| Compound | Symmetry | System | Functional | Remark | Result |
|---|---|---|---|---|---|
| Hg$_{3}$MgGe$_{2}$Se$_{8}$ | C2, #5 | - | DFT-PBE | - | mean atomic volume 28 A^3/atom |
| In5As3Sb2 | R3m | (11-20) surface, 6.6 Å film | MACE-MPA-0+D3(BJ) (machine-learned potential) | - | surface energy 0.6 J m⁻² |
| AlY$_{2}$Si$_{2}$ | Immm, #71 | (100) slab, 4.1 Å film | PW91 | - | WF 3.6 eV |
| ZnMg$_{2}$S$_{3}$ | P-3m1, #164 | (11-20) slab, 3.6 Å film | PBE+D3 | doubtful: it includes the strain energy of another functional's geometry | surface energy 0.8 J m⁻² |